Simulation summary

We ran PBE on rhombohedral B2O6SbY (space group R-3, no. 148) and found that its calculated electronic band gap is 3.2 eV.
We ran HSE06 on monoclinic CuRhSe3Te (space group Pm, no. 6) and found that its calculated electronic band gap is 0.0 eV.
We ran HSE06 on cubic Ba2O6TaTl (space group Fm-3m, no. 225) and found that its calculated electronic band gap is 4.0 eV.
We ran r2SCAN on Os2Al3 (space group I4/mmm) and found that its calculated electronic band gap is 0.0 eV.
We ran GW (G0W0 from r²SCAN) on rhombohedral C4CuNa3 (space group R3m, no. 160) (start: r²SCAN) and found that its calculated electronic band gap is 4.4 eV.
We ran HSE06 on cubic perovskite rubidium tin bromide (space group Pm-3m, no. 221) and found that its calculated electronic band gap is 0.6 eV.
When cubic TlBF4 (thallium tetrafluoroborate) (space group Fm-3m, no. 225) is calculated with HSE06, the calculated electronic band gap is 5.2 eV.
When LiBiSCl2 (space group Cmcm) is calculated with r2SCAN, the calculated electronic band gap is 2.6 eV.
When rhombohedral Ir2Mg2Ru3Si3 (space group R-3m, no. 166) is calculated with r2SCAN, the calculated electronic band gap is 0.0 eV.
We ran HSE06 on rhombohedral Ca2GeO6Ti (space group R-3, no. 148) and found that its calculated electronic band gap is 4.9 eV.
We ran HSEsol on triclinic AgBeP5Si3 (space group P1, no. 1) and found that its calculated electronic band gap is 1.7 eV.
We ran r2SCAN on orthorhombic Co4S4Tl (space group Cmmm, no. 65) and found that its calculated electronic band gap is 0.0 eV.
We ran HSE06 on monoclinic Mo5Se3Te7 (space group Cm, no. 8) and found that its calculated electronic band gap is 1.3 eV.
We ran r²SCAN+U on monoclinic AgCoF5 (space group C2/m, no. 12) and found that its calculated electronic band gap is 1.0 eV.
We ran HSE06 on rhombohedral AlMn2O6Rb (space group R-3, no. 148) and found that its calculated electronic band gap is 4.2 eV.
We ran r²SCAN+U on antifluorite potassium oxide and found that its calculated electronic band gap is 2.2 eV.
When KBrO3 (space group R3m) is calculated with HSE06, the calculated electronic band gap is 5.0 eV.
We ran HSE06 on RbOH (space group R3m) and found that its calculated electronic band gap is 5.1 eV.
When triclinic CuF6Pb (space group P-1, no. 2) is calculated with HSE06, the calculated electronic band gap is 2.8 eV.
When tetragonal Bi2IInO4 (space group P4/mmm, no. 123) is calculated with r2SCAN, the calculated electronic band gap is 1.9 eV.
We ran HSE06 on trigonal Mg2O3V (space group P-3m1, no. 164) and found that its calculated electronic band gap is 3.1 eV.
When trigonal CuLi2N (space group P-3m1, no. 164) is calculated with HSE06, the calculated electronic band gap is 0.5 eV.
When Ba2AuAs (space group P21/m) is calculated with r2SCAN, the calculated electronic band gap is 0.8 eV.
When rhombohedral Cu3K3P2 (space group R-3m, no. 166) is calculated with HSEsol, the calculated electronic band gap is 2.0 eV.